Simulation summary

Q: What does HISS+SOC give for the (11-20) surface of BaNiF6 (space group R-3m) (3.7 Å film)?
A: The ionization potential (IP) is 11.22 eV.

Task: estimate the DFT-HSE06 result for Al replacing Sn (site 3 of 3) in Sn3Ge4Te7 (space group #8) (substitution level 1/12).
Answer: calculated ε(lowest unoccupied) − ε(highest occupied) 0.000 eV

Q: What does DFT-HSE06 give for the (111) surface of VPd3 (space group Pm-3m) (6.6 Å film)?
A: The DOS within ~0.2 eV of EF is 0.376 states/eV per atom, the degree of spin polarisation around EF is 15.03 % and the maximum local spin moment is 2.325 μB.

Q: What does r²SCAN+D3(BJ)-ATM give for a neutral P vacancy (site 4 of 5) in In5GaP5Sb (space group #25) (vs. pure elements, 24 atoms/cell)?
A: The energy of formation is 2.96 eV.

Q: What does DFT-r2SCAN give for neutral interstitial F in strontium hexafluorogermanate (SrGeF6) (space group #148) (vs. pure elements, 32 atoms/cell)?
A: The energy of formation is 0.57 eV.

Task: estimate the HISS result for a (0 1 0)-oriented Ta2MoN3 surface (space group #26) (thickness t = 8.9 Å).
Answer: DOS within ~0.2 eV of EF 0.437 states/eV per atom

Task: estimate the DFT-PBEsol result for Cd4Sn2Se3S5 (space group #6).
Answer: calculated band gap 1.22 eV

Q: What does r²SCAN+rVV10 give for B replacing Cu in chalcopyrite copper gallium sulfide (substitution level 1/8)?
A: The substitutional energy is 3.79 eV.

Q: What does DFT-PBEsol give for Hf5Mn4Ga (space group #123)?
A: The DOS within ~0.2 eV of EF is 0.932 states/eV per atom, the degree of spin polarisation around EF is -39.70 %, the Voigt–Reuss–Hill shear modulus is 63.59 GPa, the VRH Young's modulus is 168.4 GPa, the C11 is 276.8 GPa and the C12 is 97.23 GPa.

Task: estimate the SevenNet-0 (machine-learned potential) result for Sc4Ru3Co (space group #139).
Answer: bulk modulus 153 GPa

Q: What does DFT-r2SCAN give for Cl replacing Te (next to 2 Ba, 1 Ca and 3 Sr) in BaSr2CaTe4 (space group #10) (substitution level 1/16)?
A: The cell parameter a is 8.229 Å, the b-axis lattice constant is 4.711 Å, the c is 8.215 Å, the ⟨d⟩ from the doped site to its 6 NNs is 3.377 Å and the atomic volume change ΔΩ/Ω0 is -1.615 %.

Q: What does DFT-PBEsol give for MoNiB2 (space group #11)?
A: The atomic volume is 9.1 Å³/atom.

Task: estimate the TM result for the (100) surface of SrMg2In6 (space group Immm) (8.9 Å film).
Answer: DOS within ~0.2 eV of EF 0.460 states/eV per atom

Q: What does DFT-r2SCAN give for a film, in (100) orientation, of BaPt4Si4 (~13 Å thick, indexed on the ordered crystal's axes, outermost Pt replaced by Pd)?
A: The DOS within ~0.2 eV of EF is 0.295 states/eV per atom.

Q: What does rMS-RPBEl give for Au replacing Ag in AgCu2 (space group #227) (substitution level 1/8) (remark: doubtful: it includes the strain energy of another functional's geometry)?
A: The substitutional energy is -0.22 eV.

Q: What does DFT-HSE06 give for a neutral Sn vacancy (site 5 of 6) in Sn3Ge3Si (space group #8) (supercell size: 42 atoms)?
A: The DOS within ~0.4 eV of EF is 0.152 states/eV per atom.